First-principles data

Task: estimate the HSE06 hybrid DFT result for ZrWMoN2 [Cc].
Answer: density of states N(E) averaged over approximately E_F ± 0.4 eV 0.276 states/eV per atom